Calculated properties

Task: estimate the r²SCAN result for LaPtAu4 (R3m).
Answer: states at the Fermi level per eV per atom of its element (La 5d) 1.00, states at the Fermi level per eV per atom of its element (La 4f) 0.11, states at the Fermi level per eV per atom of its element (Pt 5d) 0.26 and states at the Fermi level per eV per atom of its element (Au 5d) 0.13

Task: estimate the r²SCAN result for the bismuth oxide BiO2 (I41/amd, No. 141).
Answer: states at the Fermi level per eV per atom of its element (Bi 6s) 0.17, states at the Fermi level per eV per atom of its element (Bi 6p) 0.031 and states at the Fermi level per eV per atom of its element (O 2p) 0.22